compound & system & method & remark & E$_{sol}$(Sc), bixbyite Sc$_{2}$O$_{3}$ consumed, monoclinic ZrO$_{2}$ released [eV per Sc] & ΔE$_{vac}$(doped) − ΔE$_{vac}$(undoped) with ΔE$_{vac}$ taken as dopant-side face minus far face [eV] \\
\hline
unsupported (001) nanosheet comprising 6 cationic layers of m-ZrO$_{2}$ (P21/c) & 2×1 cell, bare, doped with 2 Sc for Zr and 1 O vacancy per 54 Å² cell, dopants in the outermost cation layer & r2SCAN on r2SCAN+rVV10 geometries & not checked against measurements & -0.014 & -0.73 \\